formula, symmetry, method, remark, result
Co₃Mo₂Ti₃V₃W, Imm2, r2SCAN, -, mean density of states in a window of roughly ±0.4 eV centred on E_F 0.711 states/eV per atom; frequency of the highest optical mode at Γ in the computed cell 323.5 cm^-1; formation energy referenced to the F4̄3m phases of TiVMoCo and TiVWCo -0.225 meV atom⁻¹
CuMnNi₂, C2/c, r2SCAN+rVV10, not the ground state, mean density of states in a window of roughly ±0.4 eV centred on E_F 0.693 states/eV per atom; degree of spin polarisation around E_F -49.79 %; largest on-site spin moment 3.728 Bohr magnetons